First-principles data

formula	symmetry	functional	remark	formation energy [eV/atom]
TiPo	P6_3/mmc, no. 194	PBEsol+SOC	doubtful: it includes the strain energy of another functional's geometry	0.1
Cs3LuF6	Fm-3m	PET-MAD-S 1.6 (machine-learned potential)	-	-3.5